- Br1 F1 Tl2 (space group P4/mmm): LDA atomic volume 28.0 Å³/atom
- Au1 Co1 Cu2 Sn4 (space group P3m1): r²SCAN theoretical band gap 0.00 eV
- Ga3 In1 Mg2 O8 (space group R-3m), -0.8% biaxial strain in the (0001) plane: MACE-MPA-0 (machine-learned potential) atomic volume 11.2 Å³/atom
- barium monoferrite (BaFe2S4) (space group I4/m), +1.6% biaxial strain in the (001) plane: GGA-PBE atomic volume 23.1 Å³/atom
- Pt1 Te2 (space group P-3m1): PBE+D3(BJ) ρ 10.36 g/cm³, ⟨d_NN⟩ 2.705 angstrom, a 4.054 angstrom, lattice constant c 5.073 angstrom, ⟨d⟩ from the Te site to its 3 NNs 2.705 angstrom; vs experimental value: density 10.16 g/cm³ (moncheite), a = 4.026, c = 5.221 Å (Cd(OH)2 type, 293 K, X-ray powder diffraction)
- YFe3 (space group R-3m), +2% biaxial strain in the (0001) plane: GGA-PBEsol theoretical band gap 0.00 eV
- Al1 Ga1 In1 S6 Sc1 (space group R3), -1.5% biaxial strain in the (11-20) plane: PBE0 theoretical band gap 3.22 eV
- SnGe2 (space group C2/m), +1% biaxial strain in the (001) plane: PBE+D3 atomic volume 28.2 Å³/atom
- LaVS4 (space group P2/m), on the lattice of LaVSe4: PBE+D3(BJ) net magnetization 0.33 Bohr magnetons per atom
- LaYAl2O6 (space group R32): SevenNet-0 (machine-learned potential) atomic volume 10.8 Å³/atom
- HfSeN2S (space group I-4m2): GGA-PBE atomic volume 16.0 Å³/atom
- ordered AlTe0.5Se0.5, 2D sheet: r²SCAN (remark: doubtful) ionisation energy 5.60 eV
- Bi2 Ca1 Mg2 (space group P-3m1), +1.5% uniaxial strain along [0001]: GGA-PBEsol average electron effective mass 0.04 m_e
- Mn2 Pb1 Sb1 (space group P-6m2): GGA-PBE ρ 8.530 g/cm³, ⟨d_NN⟩ 2.780 angstrom, a 4.137 angstrom, lattice constant c 5.762 angstrom, ⟨d⟩ from the Pb site to its 6 NNs 2.808 angstrom
- beta-tridymite SiO2, -1.2% biaxial strain in the (0001) plane: GGA-PBEsol (remark: doubtful) direction-averaged hole mass m_h (harmonic mean) 1.422 m_e
- monoclinic GaAlO3, -2% biaxial strain in the (001) plane: vdW-DF2 direction-averaged hole mass m_h (harmonic mean) 2.829 m_e
- Hf1 O6 Sn1 Sr2 (space group P4/mmm), at 6 GPa: PET-MAD-S 1.6 (machine-learned potential) atomic volume 13.2 Å³/atom
- Au1 Bi1 Cu1 Sn1 (space group P3m1): PET-OMat-S (machine-learned potential) bulk modulus B 70 GPa
- Bi1 Li2 O6 P1 (space group R3): GGA-PBEsol average electron effective mass 0.53 m_e
- O1 Te1 Zr1 (space group I-4m2): GGA-PBEsol ρ 6.033 g/cm³, ⟨d_NN⟩ 2.369 angstrom, a 5.309 angstrom, lattice constant c 9.174 angstrom, ⟨d⟩ from the Te site to its 3 NNs 2.733 angstrom
- Cd3MnTe4 (space group Pmm2): B3LYP net magnetization 0.00 Bohr magnetons per atom
- Ir4Mn3Al (space group Im-3m): optB88-vdW density of electronic states g(E) within roughly 0.2 eV on either side of the Fermi level 0.684 states/eV per atom, spin polarization near the Fermi level 90.21 %, largest local magnetic moment (spin contribution) 3.364 Bohr magnetons
- Cs3NbO8 (space group I-42m): SCAN (remark: doubtful: it includes the strain energy of another functional's geometry) enthalpy of formation -1.61 eV/atom
- TaNbS5 (space group I4mm): GGA-PBEsol density of electronic states g(E) within roughly 0.2 eV on either side of the Fermi level 0.439 states/eV per atom
- ordered Ga2S1.5Te1.5 (space group Immm), at 1 GPa: r²SCAN largest S–ligand distance in the first coordination shell 2.813 angstrom, (V − V_0)/V_0 -1.871 %
- ScBi2FeO6 (space group R3): RPBE net magnetization 0.50 Bohr magnetons per atom
- ordered Ga0.5Al0.5Sb (space group R3m): PET-OMat-S (machine-learned potential) bulk modulus B 48 GPa
- Co3 Fe2 Pt1 (space group Cmmm), -3% biaxial strain in the (001) plane, other dimensions held: EAM (force field) strain-induced change in total energy 32.93 meV/atom, average in-plane stress (tensile positive) -16.36 GPa
- Cd1 Na2 Sb2 Sr1 (space group Pmc21): GGA-PBEsol softest optical mode frequency at q = 0 (negative if unstable) 45.25 cm^-1
- ordered W0.5Mo0.5C (space group P63/mmc), +1.5% biaxial strain in the (0001) plane, other dimensions held: GGA-PBEsol density of electronic states g(E) within roughly 0.2 eV on either side of the Fermi level 0.306 states/eV per atom, strain-induced change in total energy 12.34 meV/atom, average in-plane stress (tensile positive) 12.36 GPa
- Al2 Cu1 Rh1 (space group Fm-3m), +2.25% shear strain between [001] and [110]: GGA-PBE ⟨d_NN⟩ 2.569 angstrom, minimum first-shell coordination distance d_min of Al 2.567 angstrom, largest Al–ligand distance in the first coordination shell 2.630 angstrom
- ordered PdSi0.25Ge0.75 (space group Pm): GGA-PBEsol atomic volume 15.5 Å³/atom